First-principles data

compound & case & functional & shortest bond length Hf-Cl [Å] & longest bond length Hf-Cl [Å] & bond length Hf-C (to the surface) [Å] & height above the adsorbate-free surface's top heavy atom [Å] \\
\hline
bare 4H-SiC(11-20) & Hf atom (bonded to 4 Cl, and to C of the surface) of intact adsorbed HfCl4, coverage 0.93 per nm² & r2SCAN+rVV10 & 2.32 & 2.59 & 2.17 & 2.1 \\